{"compound": "amorphous SiO2 with 4.1 OH per nm²", "system": "reaction [C6H4N3]* + Ru(EtCp)2 → EtCp* + [C6H4N3]Ru(EtCp) (Ru(EtCp)2 = bis(ethylcyclopentadienyl)ruthenium) at a full inhibitor layer of benzotriazole (bound by benzotriazole + OH* → C6H4N3* + H2O; 2.1 per nm²), less one molecule per cell,, 1.45 nm² cell, gas at 10 Pa", "method": "transition-state theory on rev-vdW-DF2//r²SCAN+rVV10", "remark": "not checked against measurements; from a constrained structure, not a true saddle; one patch of a glass that a learned potential made; the reference layer relaxed to a lower form; the slab has a lower form; with estimated vibrations", "common logarithm of the forward reaction rate coefficient (per second, from the adsorbed state) at 250 °C": -10.6}